DFT results

A neutral vacant Ti site (next to 5 C and 1 N) in TiNbCN in P4mm (32-atom supercell, referenced to the pure elements) was studied in rVV10 (remark: doubtful: it includes the strain energy of another functional's geometry), where its formation energy E_f equals 4.24 eV.